DFT results

| Formula | Space group | System | Functional | Remark | Result |
|---|---|---|---|---|---|
| Pd5CdSe | P4/mmm | r2SCAN structure | r2SCAN + Boltzmann transport with a constant relaxation time | this method missed its lab check on Hall coefficients for a constant mean free path; a component's sign depends on the scattering that is assumed | ordinary weak-field Hall coefficient at 295 K (negative if electron-like) (field along a) 5.09 ×10⁻¹⁰ m³/C; ordinary weak-field Hall coefficient at 295 K (negative if electron-like) (field along c) 0.112 ×10⁻¹⁰ m³/C; ordinary weak-field Hall coefficient at 295 K (negative if electron-like) (averaged over directions) 3.43 ×10⁻¹⁰ m³/C |
| α-cristobalite SiO2(101) (4.9 single silanols per nm²) with adsorbed OCH3 | - | coverage 0.61 per nm², intact | ωB97M-V//r2SCAN+rVV10 | the same calculation in r2SCAN+rVV10 missed its lab check | adsorption energy (negative if bound) -0.48 eV |
| the reaction Ti(NH3)Br* → Ti(HBr)(NH2)* on N/Ti-terminated TiN(100) | - | - | rev-vdW-DF2 | this method puts whole depositions too far uphill | reaction energy (each species adsorbed separately) 1.47 eV |
| tetragonal (P42/nmc) ZrO2 with uncompensated vacancies on 3.12% of the O sites | - | clamped to the polar phase's (111) plane at -2% biaxial strain, in its own lowest orientation, Zr32O62 cell | PBEsol | the same calculation in r2SCAN+rVV10 missed its lab check | mean static permittivity (at fixed strain) 37.9; static permittivity normal to the film (at fixed strain, with its fourfold axis at about 55° to the film's normal) 38.9; lowest principal static permittivity (at fixed strain) 19.3; middle principal static permittivity (at fixed strain) 42.6; highest principal static permittivity (at fixed strain) 51.8 |
| free-standing (112) slab of tetragonal (P42/nmc) ZrO2 with 8 cation layers | - | indexed on a 3.6 × 3.6 × 5.2 Å cell, with 1 × (O replaced by NH) on each face per 37 Å² cell | r2SCAN on r2SCAN+rVV10 geometries | not checked against measurements; it may have no barrier to the lower form; only metastable | surface energy (mean of both faces, relative to the crystal and free NH3 and H2O at 0 K) 2.13 J/m²; energy relative to the bulk monoclinic (P21/c) phase and free NH3 and H2O at 0 K 694.6 meV per cation; energy change from the bare film (per O replaced by NH, taking up NH3 and giving off H2O, negative if favorable) 0.967 eV |
| the reaction CCHCHCHCC* → CCHCHCHC* + C* on Al/Sc-terminated Al3Sc(111) | - | - | rev-vdW-DF2 | not checked against measurements; an adsorbed atom has sunk below the surface | reaction energy (each species adsorbed separately) -0.54 eV |
| bare Cu(111) surface | - | reaction Hf(OtBu)4 → C16H35HfO4* + H* (by C-H scission; Hf(OtBu)4 = tetrakis(tert-butoxo)hafnium), 1.48 nm² cell, gas at 10 Pa | transition-state theory on r2SCAN+rVV10 | this method missed its lab check on sticking probabilities; assumes that the H is carried off | log10 of the net rate per site in s⁻¹, ignoring competing reactions (150 °C) -0.6; log10 of the net rate per site in s⁻¹, ignoring competing reactions (250 °C) -0.5; log10 of the net rate per site in s⁻¹, ignoring competing reactions (350 °C) -1.3; log10 of the net rate per site in s⁻¹, ignoring competing reactions (450 °C) -1.8 |
| H2O adsorbate on Ru(0001) | - | - | rev-vdW-DF2 | - | zero-point energy change on adsorption 0.07 eV; net Bader charge on the adsorbate 0.03 e; work function change on adsorption (one adsorbate per 1.02 nm²) -0.50 eV; highest harmonic wavenumber of the adsorbate 3609 cm-1 |
| the gas-phase ligand exchange Rh(acac)(cod) + BH3 → RhH(cod) + BH2OC(CH3)(CHC(CH3)(O)) | - | acac: acetylacetonate, cod: 1,5-cyclooctadiene | ωB97M-V//ωB97X-D3(BJ) | not checked against measurements; a lower saddle may exist | transition-state enthalpy at 298 K (relative to the separated reactants, singlet path, step 2 of 2) -3.0 kJ/mol |
| cobalt | Fm-3m | migration of the C interstitial, ferromagnetic | RPBE + harmonic transition-state theory | this method missed its lab check on diffusivities | log10 of the diffusivity in m²/s (100 °C) -29.6; log10 of the diffusivity in m²/s (400 °C) -18.9; log10 of the diffusivity in m²/s (800 °C) -13.9; activation energy of diffusion (Arrhenius slope at 400 °C) 1.78 eV; log10 of the diffusion prefactor D0 in m²/s (400 °C) -5.5 |
| (Lu, Ta)-codoped t-ZrO2 (P42/nmc) with dopants on 12.5% and 12.5% of cation sites, respectively | - | stress-free, one quasi-random Zr24Lu4Ta4O64 cell | HSE06 | not checked against measurements | shortest edge of the pseudocubic cell 5.090 Å; middle edge of the pseudocubic cell 5.105 Å; longest edge of the pseudocubic cell 5.196 Å |
| Cl + Kr system (two neutral atoms in free space) | - | lowest electronic state found | scalar-relativistic r2SCAN | - | highest occupied orbital energy (1.1 Å apart) -2.14 eV; highest occupied orbital energy (1.2 Å apart) -2.09 eV; highest occupied orbital energy (1.3 Å apart) -2.03 eV; highest occupied orbital energy (1.4 Å apart) -1.96 eV; highest occupied orbital energy (1.5 Å apart) -1.71 eV; highest occupied orbital energy (1.6 Å apart) -2.06 eV |
| corundum (alumina) | - | P incorporated on the Al sublattice, charge -3, spin 1/2, about C1 symmetry, nucleus: P with 2 O at 1.87 to 1.94 Å, part of the defect and with the most spin | DD-PBE0 on HSE06 geometries | this charge is never the stable one; the isotropic part lacks core polarization | isotropic ³¹P hyperfine coupling a 54.8 MHz; axial ³¹P hyperfine coupling b (A∥ = a + 2b) 265 MHz |
| Ir(111) with 1.0 Br per nm² on its terrace | - | etch step *Ir + *Br → IrBr(g) (the Ir is an adatom, and takes Br from the terrace), 1.02 nm² cell | r2SCAN+rVV10 | - | Bader charge of the reacting Br atom at the transition state -0.30 e |
| Mo(C2H4)Br3 adsorbate on Mo(110) | - | - | rev-vdW-DF2 | some starts fell apart, so it may be short-lived | shortest bond from adsorbate Mo to surface Mo 2.41 Å; shortest bond from adsorbate Br to surface Mo 2.67 Å; shortest bond from adsorbate C to surface Mo 2.28 Å; shortest bond from adsorbate H to surface Mo 2.11 Å; longest Mo-Br bond length within the adsorbate 2.98 Å; Mo-C bond length within the adsorbate 2.32 Å |
| wurtzite GaN | P63mc | Li on Ga's site, charge -2, no free-carrier scattering, 1e20 defects/cm³, averaged over directions | HSE06 (partly with r2SCAN force constants) + T-matrix and Boltzmann transport | the same calculation in r2SCAN missed its lab check on dopants that give free carriers; the defect's scattering is probably a little low | lattice thermal conductivity at 300 K (free paths limited by boundaries to 20 nm) 16.4 W/(m K); lattice thermal conductivity at 300 K (free paths limited by boundaries to 100 nm) 36.5 W/(m K); lattice thermal conductivity at 300 K (free paths limited by boundaries to 1000 nm) 73.7 W/(m K) |
| β-Ga2O3(001) slab in vacuum (6 cation layers, bulk space group C2/m) | - | indexed on a 12.2 × 3.0 × 5.8 Å cell, 2×1 cell, with 2 H2O taken up on each face per 37 Å² cell | r2SCAN+rVV10 | not checked against measurements | effective coordination number in cation layer 1 (counted from the surface, mean of both faces) 4.9; effective coordination number in cation layer 2 (counted from the surface, mean of both faces) 4.9; effective coordination number in cation layer 3 (counted from the surface, mean of both faces) 4.9 |
| the reaction HN(CH3)2* → CH3NHCH2* + H* on W(110) | - | - | rev-vdW-DF2 | not checked against measurements | reaction energy (each species adsorbed separately) -0.74 eV |
| coincidence interface of Rh(111) with N-terminated TiN(111) | - | matched at 16:13 surface cells, rotated by 13.9°, TiN strained by -0.4% and -0.4% | PBEsol | the same calculation in r2SCAN missed its lab check; an idealized interface | work of adhesion 2.64 J/m² |
| Zr2Zn | I4/mmm | r2SCAN structure | LAK + Boltzmann transport with a constant mean free path | the same calculation in r2SCAN missed its lab check; the lattice has imaginary phonons at 295 K in one or more functionals | ordinary weak-field Hall coefficient at 295 K (negative if electron-like) (field along a) -3.63 ×10⁻¹⁰ m³/C; ordinary weak-field Hall coefficient at 295 K (negative if electron-like) (field along c) -2.21 ×10⁻¹⁰ m³/C; ordinary weak-field Hall coefficient at 295 K (negative if electron-like) (averaged over directions) -3.16 ×10⁻¹⁰ m³/C |
| gas-phase dissociation BCl2(acac) → BCl2 + acac | - | acac: acetylacetonato | PBE0-D3(BJ)//ωB97X-D3(BJ) | not checked against measurements | bond dissociation energy at 0 K 5.64 eV |
| zincblende boron nitride | - | Na incorporated on the B sublattice, charge +1, 3 unpaired electrons, no free-carrier scattering | r2SCAN + T-matrix and Boltzmann transport | this method missed its lab check on dopants that give free carriers; the defect's scattering is probably a little low; leaves out scattering by the defect's spin or reorientation | threshold defect concentration (lowering the lattice thermal conductivity at 300 K by 10%) 3.6e+18 cm⁻³; threshold defect concentration (lowering the lattice thermal conductivity at 300 K by 50%) 6.2e+19 cm⁻³ |
| freestanding (111)-oriented film of cubic HfO2 (P-43m, 5 cation layers thick) | - | with 2 H2O taken up on each face per 44 Å² cell | r2SCAN+rVV10 | not checked against measurements; the film left that phase as it relaxed, and what it became depends on the search; sensitive to the arrangement of H | mean bond length of OH bound to 2 cations (at the face with the higher vacuum level) 2.12 Å; mean Bader charge of OH bound to 2 cations (at the face with the higher vacuum level) -0.68 e |
| an extra Ru atom in amorphous AlN | - | charge +4, Fermi level at mid-gap, mean over cells' lowest sites | r2SCAN | not checked against measurements; a learned potential made the glass | solution energy (against bulk Ru) 7.31 eV; solution energy (against a free Ru atom) 1.04 eV |